Simulation summary

Si2Cl6 adsorbed on Si-CH3-terminated a-SiO2 (4.1 Si-CH3 nm⁻²), molecular adsorbate, areal density 0.69 nm⁻² / r²SCAN+rVV10 (remark: one small patch, and a learned potential made the glass) / energy cost of deforming the surface to its adsorbed geometry 0.00 eV / E(adsorbate in adsorbed geometry) − E(relaxed free adsorbate) 0.01 eV / interaction energy of adsorbate and substrate frozen in their adsorbed geometries -0.51 eV / nonlocal correlation contribution to the adsorption energy (dispersion) -0.39 eV